Simulation summary

Calculations on Ba3Ge2In4 (010) [C2/m] (9.5 Å slab) with HSE06 yield an E_vac − E_F of 3.41 eV. Calculations on SrCa2Cu3O6 [C2/m] with HSE06 yield a theoretical E_gap of 0.00 eV. Calculations on CuCrSnSe4 [Imma] with GAM yield a formation energy of -0.23 eV per atom. With r²SCAN, we obtain for the (10-10) surface of BaNi2Si [P63/mmc] (13.9 Å film) a density of states within about 0.2 eV of the Fermi energy of 0.719 states/eV per atom. With r2SCAN+rVV10, we obtain for a Re-for-Mn substitution (next to 6 Al and 6 Mn) in gamma2-Al8Mn5 (1-in-10 replacement) (remark: doubtful: it includes the strain energy of another functional's geometry) a ΔE_sub of 0.16 eV. Calculations on a neutral Cs vacancy (site 1 of 2) in Cs2O3Sn2 [R-3m] (28 atoms per supercell) with LDA yield a theoretical width of the largest electronic gap close to E_F of 1.181 eV and a theoretical energy of the lowest unoccupied state relative to the highest occupied state of 0.000 eV. With GGA-PBEsol, we obtain for a neutral Au antisite on the Pd site (site 5 of 5) in Au3Pd12Sb [P4/mmm] (32 atoms per supercell) a density of states within about 0.4 eV of the Fermi energy of 1.044 states/eV per atom. With GGA-PBEsol, we obtain for GaIn6Mg5 (001) [Immm] (6.7 Å slab) a specific surface energy of 0.70 J/m². Calculations on AsRhZr (010) [Pnma] (7.8 Å slab) with MACE-MPA-0 (machine-learned potential) yield a specific surface energy of 1.64 J/m². With HISS+SOC, we obtain for SbSc2 (101) [P4/nmm] (14.7 Å slab) a theoretical E_gap of 0.00 eV. Calculations on Co4PdAl5 [P4/mmm] with MACE-MPA-0 (machine-learned potential) yield a lowest Γ-point phonon frequency excluding acoustic modes (imaginary reported as negative) of 80.01 1/cm. Calculations on a neutral Sb vacancy in AsIn4PSb2 [I-42m] (32 atoms per supercell) with r²SCAN (remark: doubtful: the moment doesn't fit the electron count, so bands are partly filled on this k-mesh) yield a total magnetic moment per cell of 0.750 μB and a maximum atom-resolved spin moment of 0.046 μB.